First-principles data

formula  symmetry  system  theory  remark  result
Ti2GaN  P63/mmc  Mo substituting for Ti, 1 in 16  GGA-PBEsol  -  substitution energy 1.82 eV
SrYAuSe2S  Pm, No. 6  -  HSE  -  density 6.141 g/cm³; mean distance to the nearest neighbour 2.741 Å; lattice constant a 8.384 Å; lattice constant b 4.094 Å; lattice constant c 9.157 Å; β of the conventional cell 104.2 °
tin bromide SnBr2  P6_3/m, No. 176  (0001) facet, 8.8 Å film  LDA  doubtful: it includes the strain energy of another functional's geometry  surface energy 0.24 J/m2
Cu2HgSnS4  I-42m  As substituting for Sn, 1 in 4  r²SCAN  -  lattice constant a 5.579 Å; lattice constant c 10.89 Å; mean distance from the doped site to its 4 nearest neighbours 2.399 Å; change in volume per atom -0.693 %
Cu-In compound Cu5In  P-62m, No. 189  (10-10) facet, 11.9 Å film  HISS  -  calculated band gap 0.00 eV
Hf-Rh-Al compound HfRh6Al5  C2/m, No. 12  -  SCAN  -  density of states within about 0.4 eV of the Fermi level 0.378 states/eV per atom
PdCo2NiGe2  P3m1  (11-20) surface, 6.0 Å film  HISS  -  calculated band gap 0.00 eV
manganese rhodium aluminum silicide Mn4Rh8AlSi3  Pm-3m, No. 221  -  SevenNet-0 (machine-learned potential)  -  shear modulus (Hill average) 30.88 GPa; Young's modulus (Hill average) 88.52 GPa; highest zone-centre vibration of the computed cell 263.4 cm⁻¹; energy of mixing from MnRh2Al and MnRh2Si in the Fm-3m structure 4.811 meV/atom; Poisson's ratio (Hill average) 0.433; longitudinal speed of sound in a polycrystal 5.449 km/s